First-principles data

| Crystal | Space group | Functional | Remark | Result | expt. |
|---|---|---|---|---|---|
| rhombohedral LuGaO3 | R-3, rhombohedral | HSE06 | - | computed least direct gap 5.75 eV; density 8.41 g/cm³ | LuGaO3 (phase not stated): density 8.8 g/cm³ |
| monoclinic PCl4 | Cm, monoclinic | r²SCAN+D4 | - | volume 32.2 Å³ per atom | - |
| nantokite (CuCl) | - | r²SCAN+U | - | density 4.28 g/cm³ | density 4.14 g/cm³ (γ, zincblende) |
| orthorhombic VTcI6 | Fdd2, orthorhombic | a study of an altermagnet's splitting in HSE06 (with r²SCAN+rVV10's k-mesh correction) | from a coarse k-mesh | mean altermagnetic splitting in HSE06 0.110 eV | - |
| tetragonal CsIr2P2 | I4/mmm, tetragonal | r2SCAN | - | net moment 0.00 μB per atom | - |
| trigonal LuCuSe2 | P3m1, trigonal | r2SCAN | - | electronic permittivity by r2SCAN 8.54 | - |
| Sr5Cu2F12 | C222 | r²SCAN+rVV10 | - | net moment 0.00 μB per atom | - |
| monoclinic Be2NbN3 | C2/c, monoclinic | r2SCAN | - | density 4.38 g/cm³; energy above competing phases 25 meV/atom; cohesive energy 5.86 eV/atom | - |
| monoclinic Na2NiMnO4 | P2/c, monoclinic | r²SCAN+U | the magnetic order is undecided | largest atomic moment 2.67 μB; magnetisation 0.14 T; lead of parallel spins over the best other order -20 meV per magnetic atom | - |
| trigonal Tl2PbTeBr2 | P3m1, trigonal | r2SCAN | - | energy above competing phases 21 meV/atom | - |
| monoclinic YbSb2O4Cl | P21/c, monoclinic | r2SCAN | - | density 6.61 g/cm³; energy above competing phases 10 meV/atom; cohesive energy 4.54 eV/atom | - |
| orthorhombic HfFeSb | Pnma, orthorhombic | r2SCAN | - | net moment 0.00 μB per atom | - |
| tetragonal U2PtC2 | I4/mmm, tetragonal | PBEsol | the magnetic order is undecided | largest atomic moment 0.88 μB; magnetisation 0.37 T; size of the spin polarisation at Fermi level 69 %; lead of parallel spins over the best other order 2 meV per magnetic atom | - |
| tetragonal Ba2Eu2Sb2O | I4/mmm, tetragonal | r²SCAN+U | - | energy of the trivalent state above the divalent one 1.26 eV per ion; shrinkage in volume from the divalent to the trivalent state 6.0 % | - |
| orthorhombic TiV2Si4Sb2 | Cmcm, orthorhombic | PBE | - | density 5.89 g/cm³; energy above competing phases 74 meV/atom; cohesive energy 4.79 eV/atom; states at Fermi level 0.26 per eV per atom | - |
| CaRu2 | Fd-3m | r2SCAN | - | energy of formation 0.10 eV per atom | - |